| formula | system | functional | remark | neutral F removal energy at frozen geometry [eV] |
|---|---|---|---|---|
| HF-modified H:Si(100)-(2×1) (3.4 added HF/nm², originally one H per dimer atom) | recoil ejection of F from the surface, T = 0 K, cell area A = 1.18 nm², outward recoil ⊥ surface, outermost F bound to 1 surface Si | RPBE on r²SCAN geometries | the same calculation in r2SCAN missed its lab check on differences between elements' cohesive energies | 6.41 |